Calculations on HfCl$_{4}$ (hafnium tetrachloride) [P2/c, No. 13] (-3% axial strain along [001] at fixed cross-section) with HSE06@PBE yield a theoretical direct band gap of 5.451 eV.
With GGA-PBE, we obtain for Sr$_{2}$HfTiO$_{6}$ [P4/mmm, No. 123] (remark: doubtful) an electron effective mass m* of 0.68 m₀.
Calculations on cubic perovskite CsCdF3 [Pm-3m] with GGA-PBE (remark: without LO-TO splitting) yield an ω$_{max}$(Γ) of 334 cm-1.
With GGA-PBEsol, we obtain for Hf2GeSiO8 [I-4] an electron effective mass m* of 1.23 m₀.